1. Bi2Ta3S6 [P63/mcm]: r²SCAN superconducting gap variation over the Fermi surface (r2SCAN) 94 %, coherence length ξ of the defect-free superconductor calculated with the r2SCAN functional 234 nm, r2SCAN London penetration depth λL in the clean limit 98 nm, λ⟨ω²⟩ (r2SCAN) 209 meV², logarithmic average phonon frequency ω_log 14.3 meV
2. Ti2NbCN2 [R3m]: r²SCAN superconducting gap variation over the Fermi surface (r2SCAN) 50 %, coherence length ξ of the defect-free superconductor calculated with the r2SCAN functional 104 nm, r2SCAN London penetration depth λL in the clean limit 72 nm, λ⟨ω²⟩ (r2SCAN) 892 meV², logarithmic moment ω_log of the Eliashberg spectral function at the r2SCAN level 32.2 meV
3. Zr6ON2 [Pnnm]: r²SCAN superconducting gap variation over the Fermi surface (r2SCAN) 48 %, ξ0 (clean limit) 40 nm, r2SCAN London penetration depth λL in the clean limit 112 nm, λ⟨ω²⟩ (r2SCAN) 539 meV², logarithmic moment ω_log of the Eliashberg spectral function at the r2SCAN level 23.2 meV